DFT results

[DFT (r2SCAN)] Cu6Sc5Y (Immm): width of the energy range where the principal components of Re ε differ in sign = 0.00 eV, average interband ε₂ between 800 and 2500 nm = 27
[DFT (r2SCAN)] Ir2CuZn (C2/m): width of the energy range where the principal components of Re ε differ in sign = 0.00 eV, average interband ε₂ between 800 and 2500 nm = 37
[DFT (r2SCAN)] Sn2Pd3Ca (P6/mmm): width of the energy range where the principal components of Re ε differ in sign = 0.00 eV, average interband ε₂ between 800 and 2500 nm = 29
[DFT (r2SCAN)] LaCa2Ba (R3m): width of the energy range where the principal components of Re ε differ in sign = 0.00 eV, average interband ε₂ between 800 and 2500 nm = 31
[DFT (r2SCAN)] SnZn2Ag5 (Immm): width of the energy range where the principal components of Re ε differ in sign = 0.00 eV, average interband ε₂ between 800 and 2500 nm = 44
[DFT (r2SCAN)] Sn3In8Ba3 (Immm): width of the energy range where the principal components of Re ε differ in sign = 0.00 eV, average interband ε₂ between 800 and 2500 nm = 53
[DFT (r2SCAN)] GaAu4La5 (P4/mmm): width of the energy range where the principal components of Re ε differ in sign = 0.00 eV, average interband ε₂ between 800 and 2500 nm = 35
[r2SCAN+rVV10] LaSe2S (Cmcm): width of the energy range where the principal components of Re ε differ in sign = 2.67 eV, average interband ε₂ between 800 and 2500 nm = 6.3
[DFT (r2SCAN)] Ni5Y3Si (Imma): width of the energy range where the principal components of Re ε differ in sign = 0.00 eV, average interband ε₂ between 800 and 2500 nm = 42
[DFT (r2SCAN)] AgNi2Sc3 (P4/mmm): width of the energy range where the principal components of Re ε differ in sign = 0.00 eV, average interband ε₂ between 800 and 2500 nm = 18
[DFT (r2SCAN)] dhcp Pd (P63/mmc): width of the energy range where the principal components of Re ε differ in sign = 0.00 eV, average interband ε₂ between 800 and 2500 nm = 49
[DFT (r2SCAN)] Pd5HfSc4 (P4/mmm): width of the energy range where the principal components of Re ε differ in sign = 0.00 eV, average interband ε₂ between 800 and 2500 nm = 12